[DFT-LDA] ZnHgSTe (P3m1): formation energy = -0.35 eV per atom
[GGA-PBEsol] tetragonal Nb4CN2 (I-4m2): formation energy = -1.00 eV per atom
[PET-OMAD-S (machine-learned potential)] hexagonal NbSiC2 (P6_3mc): formation energy = 0.11 eV per atom
[GGA-PBE] Li2GaSb (Fm-3m): formation energy = -0.41 eV per atom
[r²SCAN] monoclinic Cd3ZnS2Te2 (Pm) (remark: doubtful: it includes the strain energy of another functional's geometry): formation energy = -0.67 eV per atom
[DFT-LDA] BiSbSTe2, 2D sheet (remark: doubtful: it includes the strain energy of another functional's geometry): formation energy = -0.14 eV per atom
[PET-MAD-S 1.6 (machine-learned potential)] SiGeC6 (P-4m2), 1 + 1 superlattice: formation energy = 0.62 eV per atom
[PET-MAD-S 1.6+D3(BJ) (machine-learned potential)] SrCaNCl (R3m): formation energy = -1.83 eV per atom
[revPBE] tetragonal CoNiSi4 (P4/mmm) (remark: doubtful: it includes the strain energy of another functional's geometry): formation energy = -0.40 eV per atom
[PBE+D3(BJ)] monoclinic HfZrS2Te2 (Pm): formation energy = -1.26 eV per atom
[GGA-PBEsol] rhombohedral CoPt2Ni2 (R3m): formation energy = -0.01 eV per atom
[GGA-PBE] hexagonal HfZrN2 (P-6m2): formation energy = -1.71 eV per atom
[GGA-PBE] CaZrIr4 (F-43m), 1 + 1 superlattice (remark: doubtful: it includes the strain energy of another functional's geometry): formation energy = -0.53 eV per atom
[SevenNet-0 (machine-learned potential)] orthorhombic TaNbAsP (Pmm2), 4 + 4 superlattice: formation energy = -0.74 eV per atom
[GGA-PBEsol] HgZnSiSe2S2 (C2), 1 + 1 superlattice: formation energy = -0.49 eV per atom
[GGA-PBEsol] trigonal Mg3AsP (P3m1), 1 + 1 superlattice: formation energy = -0.62 eV per atom
[GGA-PBE] Cs2HgPbF6 (P4/mmm), 1 + 1 superlattice: formation energy = -2.26 eV per atom
[PET-OMat-S (machine-learned potential)] hexagonal FeNiSeTe (P-6m2), 2 + 2 superlattice: formation energy = -0.07 eV per atom
[rev-vdW-DF2] monoclinic Be2Br3Cl (Cm): formation energy = -1.33 eV per atom
[GGA-PBEsol] monoclinic SnPbGe2P2As2 (Cm), 2 + 2 superlattice: formation energy = 0.04 eV per atom
[AM05] hexagonal Y2In (P6_3/mmc) (remark: doubtful: it includes the strain energy of another functional's geometry): formation energy = -0.41 eV per atom
[GGA-PBEsol] orthorhombic TaW2 (Fmmm): formation energy = -0.07 eV per atom
[optB88-vdW] In2AlGaSb2As2 (Pm), 1 + 1 superlattice (remark: doubtful: it includes the strain energy of another functional's geometry): formation energy = -0.22 eV per atom
[r2SCAN+D3(BJ)] In2GaSe4, 2D sheet (remark: doubtful: it includes the strain energy of another functional's geometry): formation energy = -0.55 eV per atom